First-principles data

r²SCAN run on cubic InAs [F-43m, no. 216], Zn interstitial defect, charge state +2 finished: distance from Zn to As (the 4 nearest As) = 2.60 Å, distance from Zn to In (the 3 nearest In) = 3.19 Å, distance from Zn to In (the 4th to 6th nearest In) = 3.21 Å